PET-OMat-S (machine-learned potential) gives Be₃ZnSe₃Te (#6) an average volume per atom of 20.2 Å³ per atom. r2SCANh predicts that BaBe₂P₂ (#139) has an average volume per atom of 18.0 Å³ per atom. r2SCAN+D3(BJ) gives ZrTiS₄Br₃Cl (#1) an average volume per atom of 24.7 Å³ per atom. r2SCAN0 predicts that Ba2MgS2Cl2 (I4/mmm) has an average volume per atom of 27.6 Å³ per atom. WC gives TlHgRhI₆ (#149) an average volume per atom of 37.8 Å³ per atom. LAK predicts that InAlSb2 (P-4m2) (at 2 GPa) has an average volume per atom of 32.6 Å³ per atom. r2SCAN gives Cs₅CuO₂Te (#123) an average volume per atom of 37.8 Å³ per atom. MACE-MPA-0 (machine-learned potential) gives Ti₄ZrN₄ (#87) an average volume per atom of 11.2 Å³ per atom. LDA predicts that TiZn2Ga (P4/mmm) has an average volume per atom of 13.9 Å³ per atom. PET-MAD-S 1.6 (machine-learned potential) gives Ba₃SrHf₄O₁₂ (#38) (+2.4% (001) biaxial strain) an average volume per atom of 14.9 Å³ per atom. PET-OMat-S (machine-learned potential) gives Rb₂Cu₂HfS₄ (#21) an average volume per atom of 24.8 Å³ per atom. PET-OMAD-S (machine-learned potential) predicts that Al₃Au₂Zn (#123) has an average volume per atom of 16.0 Å³ per atom.